DFT results

Task: estimate the DFT-PBEsol result for NbIrCo2 (space group Ama2).
Answer: formation enthalpy -0.34 eV atom⁻¹

Q: What does PET-MAD-S 1.6 (machine-learned potential) give for BaCuGe2 (space group Cmcm)?
A: The formation enthalpy is -0.44 eV atom⁻¹.

Q: What does DFT (LDA) give for Sc3Pt2 (space group P-3m1) (remark: doubtful: it includes the strain energy of another functional's geometry)?
A: The formation enthalpy is -1.05 eV atom⁻¹.

Task: estimate the rSCAN result for TaWAs2 (space group P2_1/c) (SL with (m, n) = (2, 2)) (remark: doubtful: it includes the strain energy of another functional's geometry).
Answer: formation enthalpy -0.30 eV atom⁻¹

Task: estimate the DFT-PBEsol result for HgInGaS4 (space group P2) (SL with (m, n) = (2, 2)).
Answer: formation enthalpy -0.52 eV atom⁻¹

Q: What does MACE-MPA-0 (machine-learned potential) give for Lu3PbC (space group Pm-3m)?
A: The formation enthalpy is -0.60 eV atom⁻¹.

Task: estimate the rev-vdW-DF2 result for Ba4AgAuO4F2 (space group C2/m) (remark: doubtful: it includes the strain energy of another functional's geometry).
Answer: formation enthalpy -2.47 eV atom⁻¹

Q: What does RPA@r2SCAN give for Al2SbAs (space group P-3m1) (2 + 2 superlattice)?
A: The formation enthalpy is -0.19 eV atom⁻¹.